First-principles data

BiPd<sub>9</sub>Fe<sub>2</sub> (No. 123), Pt substitutional on Pd (site 2 of 4), 1 in 18
functional: PBEsol
substitution energy: -0.17 eV